2H-stannic sulfide, +1.5% shear, axes [11-20] and [1-100]
functional: r2SCAN+D3(BJ)
mean NN distance: 2.558 angstrom
shortest S–neighbor distance in the first coordination shell: 2.558 angstrom
d_max from S to its first coordination shell: 2.580 angstrom